We ran DFT (PBEsol) on a (10-11) slab of Ca2P (R-3m) (14.2 Å thick film) and found that its surface energy is 0.6 J/m2.